DFT results

According to r²SCAN, Ti2TaMo2 (R-3m) has an a of 4.503 Å, a lattice parameter c of 14.01 Å, a density ρ of 9.486 g/cm³ and an average nearest-neighbor distance of 2.679 Å.